First-principles data

- AlAuFe2 (P4mm): r2SCAN meta-GGA intraband plasma frequency 5.81 eV, Fermi-surface rms average of vF 7.70 ×10⁵ m/s, product of electrical resistivity ρ and carrier mean free path λ 12.5 ×10⁻¹⁶ Ω m², smallest principal plasma frequency 5.44 eV, ħω_p (max) 5.98 eV, resistivity–mean free path product along the best axis 11.1 ×10⁻¹⁶ Ω m²
- NNb3 (Pnma): r2SCAN meta-GGA intraband plasma frequency 1.45 eV, Fermi-surface rms average of vF 2.12 ×10⁵ m/s, product of electrical resistivity ρ and carrier mean free path λ 56.4 ×10⁻¹⁶ Ω m², smallest principal plasma frequency 1.37 eV, ħω_p (max) 1.59 eV, resistivity–mean free path product along the best axis 49.2 ×10⁻¹⁶ Ω m²
- Cu3Pd4Pt (Pmma): r2SCAN meta-GGA intraband plasma frequency 3.44 eV, Fermi-surface rms average of vF 3.10 ×10⁵ m/s, product of electrical resistivity ρ and carrier mean free path λ 14.9 ×10⁻¹⁶ Ω m², smallest principal plasma frequency 2.55 eV, ħω_p (max) 4.29 eV, resistivity–mean free path product along the best axis 10.6 ×10⁻¹⁶ Ω m²
- BeBiNb (Cmcm): r²SCAN+rVV10 intraband plasma frequency 3.84 eV, Fermi-surface rms average of vF 5.69 ×10⁵ m/s, product of electrical resistivity ρ and carrier mean free path λ 19.7 ×10⁻¹⁶ Ω m², smallest principal plasma frequency 1.98 eV, ħω_p (max) 4.58 eV, resistivity–mean free path product along the best axis 14.1 ×10⁻¹⁶ Ω m²
- Sc5ZrCo6 (Cmmm): r2SCAN meta-GGA intraband plasma frequency 4.29 eV, Fermi-surface rms average of vF 5.56 ×10⁵ m/s, product of electrical resistivity ρ and carrier mean free path λ 15.4 ×10⁻¹⁶ Ω m², smallest principal plasma frequency 4.07 eV, ħω_p (max) 4.50 eV, resistivity–mean free path product along the best axis 14.1 ×10⁻¹⁶ Ω m²
- Mn3Si (trimanganese silicide) (I4/mmm): r2SCAN meta-GGA intraband plasma frequency 3.78 eV, Fermi-surface rms average of vF 4.10 ×10⁵ m/s, product of electrical resistivity ρ and carrier mean free path λ 14.7 ×10⁻¹⁶ Ω m², smallest principal plasma frequency 3.12 eV, ħω_p (max) 4.07 eV, resistivity–mean free path product along the best axis 12.2 ×10⁻¹⁶ Ω m²
- Ga4Sr3Zn2 (C2/m): r2SCAN meta-GGA intraband plasma frequency 3.59 eV, Fermi-surface rms average of vF 4.60 ×10⁵ m/s, product of electrical resistivity ρ and carrier mean free path λ 19.6 ×10⁻¹⁶ Ω m², smallest principal plasma frequency 2.64 eV, ħω_p (max) 4.39 eV, resistivity–mean free path product along the best axis 13.9 ×10⁻¹⁶ Ω m²
- CuGaNb6 (Pm-3): r2SCAN meta-GGA intraband plasma frequency 4.03 eV, Fermi-surface rms average of vF 2.82 ×10⁵ m/s, product of electrical resistivity ρ and carrier mean free path λ 9.62 ×10⁻¹⁶ Ω m²
- Al5Rh4Zn (P4/mmm): r2SCAN meta-GGA intraband plasma frequency 4.29 eV, Fermi-surface rms average of vF 5.76 ×10⁵ m/s, product of electrical resistivity ρ and carrier mean free path λ 16.9 ×10⁻¹⁶ Ω m², smallest principal plasma frequency 4.20 eV, ħω_p (max) 4.47 eV, resistivity–mean free path product along the best axis 16.4 ×10⁻¹⁶ Ω m²
- AgCe2S4 (Fdd2): r2SCAN meta-GGA intraband plasma frequency 0.41 eV, Fermi-surface rms average of vF 0.37 ×10⁵ m/s, product of electrical resistivity ρ and carrier mean free path λ 133 ×10⁻¹⁶ Ω m², smallest principal plasma frequency 0.34 eV, ħω_p (max) 0.50 eV, resistivity–mean free path product along the best axis 87.5 ×10⁻¹⁶ Ω m²
- FePt5Rh4 (Pmmm): r2SCAN meta-GGA intraband plasma frequency 5.18 eV, Fermi-surface rms average of vF 3.27 ×10⁵ m/s, product of electrical resistivity ρ and carrier mean free path λ 7.02 ×10⁻¹⁶ Ω m², smallest principal plasma frequency 3.65 eV, ħω_p (max) 6.66 eV, resistivity–mean free path product along the best axis 4.51 ×10⁻¹⁶ Ω m²
- ordered Ba0.75Ca0.25Ga (C2/m): r2SCAN meta-GGA intraband plasma frequency 1.59 eV, Fermi-surface rms average of vF 2.08 ×10⁵ m/s, product of electrical resistivity ρ and carrier mean free path λ 45.4 ×10⁻¹⁶ Ω m², smallest principal plasma frequency 1.29 eV, ħω_p (max) 1.83 eV, resistivity–mean free path product along the best axis 36.7 ×10⁻¹⁶ Ω m²
- AlCr3V (Cm): r2SCAN meta-GGA intraband plasma frequency 2.67 eV, Fermi-surface rms average of vF 2.38 ×10⁵ m/s, product of electrical resistivity ρ and carrier mean free path λ 18.2 ×10⁻¹⁶ Ω m², smallest principal plasma frequency 1.55 eV, ħω_p (max) 3.95 eV, resistivity–mean free path product along the best axis 9.19 ×10⁻¹⁶ Ω m²
- La2MnRu2 (Immm): r2SCAN meta-GGA intraband plasma frequency 3.03 eV, Fermi-surface rms average of vF 3.65 ×10⁵ m/s, product of electrical resistivity ρ and carrier mean free path λ 21.9 ×10⁻¹⁶ Ω m², smallest principal plasma frequency 2.78 eV, ħω_p (max) 3.18 eV, resistivity–mean free path product along the best axis 21.3 ×10⁻¹⁶ Ω m²
- AsFeHf (Pnma): r2SCAN meta-GGA intraband plasma frequency 1.94 eV, Fermi-surface rms average of vF 2.46 ×10⁵ m/s, product of electrical resistivity ρ and carrier mean free path λ 34.3 ×10⁻¹⁶ Ω m², smallest principal plasma frequency 1.92 eV, ħω_p (max) 1.96 eV, resistivity–mean free path product along the best axis 33.1 ×10⁻¹⁶ Ω m²
- Mn12P7V2 (P-6): r2SCAN meta-GGA intraband plasma frequency 1.00 eV, Fermi-surface rms average of vF 1.25 ×10⁵ m/s, product of electrical resistivity ρ and carrier mean free path λ 68.5 ×10⁻¹⁶ Ω m², smallest principal plasma frequency 0.83 eV, ħω_p (max) 1.26 eV, resistivity–mean free path product along the best axis 47.2 ×10⁻¹⁶ Ω m²
- Cu3CoO6 (Cmmm): r²SCAN+U intraband plasma frequency 2.16 eV, Fermi-surface rms average of vF 2.83 ×10⁵ m/s, product of electrical resistivity ρ and carrier mean free path λ 31.2 ×10⁻¹⁶ Ω m², smallest principal plasma frequency 1.55 eV, ħω_p (max) 2.91 eV, resistivity–mean free path product along the best axis 18.7 ×10⁻¹⁶ Ω m²
- Mg4Zn (I4/m): r2SCAN meta-GGA intraband plasma frequency 7.32 eV, Fermi-surface rms average of vF 10.8 ×10⁵ m/s, product of electrical resistivity ρ and carrier mean free path λ 10.6 ×10⁻¹⁶ Ω m², smallest principal plasma frequency 6.95 eV, ħω_p (max) 7.50 eV, resistivity–mean free path product along the best axis 10.2 ×10⁻¹⁶ Ω m²
- AsLa5Pd2 (I4/mcm): r2SCAN meta-GGA intraband plasma frequency 2.10 eV, Fermi-surface rms average of vF 2.12 ×10⁵ m/s, product of electrical resistivity ρ and carrier mean free path λ 26.4 ×10⁻¹⁶ Ω m², smallest principal plasma frequency 1.56 eV, ħω_p (max) 2.32 eV, resistivity–mean free path product along the best axis 22.1 ×10⁻¹⁶ Ω m²
- NpOs2Si2 (I4/mmm): r2SCAN meta-GGA intraband plasma frequency 3.75 eV, Fermi-surface rms average of vF 4.37 ×10⁵ m/s, product of electrical resistivity ρ and carrier mean free path λ 16.3 ×10⁻¹⁶ Ω m², smallest principal plasma frequency 3.36 eV, ħω_p (max) 4.42 eV, resistivity–mean free path product along the best axis 12.4 ×10⁻¹⁶ Ω m²
- A-site-ordered perovskite YCu3Mn4O12 (Im-3): r²SCAN+U intraband plasma frequency 2.02 eV, Fermi-surface rms average of vF 3.29 ×10⁵ m/s, product of electrical resistivity ρ and carrier mean free path λ 42.0 ×10⁻¹⁶ Ω m², transport spin polarization 100 %
- Ba2InSn6 (P-3m1): r2SCAN meta-GGA intraband plasma frequency 4.47 eV, Fermi-surface rms average of vF 7.69 ×10⁵ m/s, product of electrical resistivity ρ and carrier mean free path λ 20.2 ×10⁻¹⁶ Ω m², smallest principal plasma frequency 2.61 eV, ħω_p (max) 5.15 eV, resistivity–mean free path product along the best axis 15.6 ×10⁻¹⁶ Ω m²
- B2 YMg (Pm-3m): r2SCAN meta-GGA intraband plasma frequency 4.20 eV, Fermi-surface rms average of vF 3.99 ×10⁵ m/s, product of electrical resistivity ρ and carrier mean free path λ 11.9 ×10⁻¹⁶ Ω m²
- NbW2 (I4/mmm): r2SCAN meta-GGA intraband plasma frequency 6.84 eV, Fermi-surface rms average of vF 9.15 ×10⁵ m/s, product of electrical resistivity ρ and carrier mean free path λ 9.95 ×10⁻¹⁶ Ω m², smallest principal plasma frequency 6.36 eV, ħω_p (max) 7.06 eV, resistivity–mean free path product along the best axis 9.30 ×10⁻¹⁶ Ω m²